near-interface Si dangling bond with three C back-bonds at Al2O3/4H-SiC(0001), 0.8 Å into the 4H-SiC from interface 1, the Si face, (0001), of 4H-SiC against Al2O3, total charge 0, reaction: Si• + NH3 → Si-NH2 + H by RPBE (remark: one path at one site in one model; an end point may not be fully relaxed; the path dips below its start; not checked against measurements) => energy of the reaction-path starting point relative to the neutral dangling bond and NH3 at infinite separation 1.25 eV